* rhombohedral KO3I: GGA-PBEsol theoretical density 4.172 g/cm^3, mean nearest-neighbour distance 2.054 angstrom, a 6.162 angstrom, lattice constant c 7.770 angstrom, mean I-site bond distance (CN = 3) 1.839 angstrom; vs expt.: KO3I (triclinic, P1): density = 3.89 g/cm³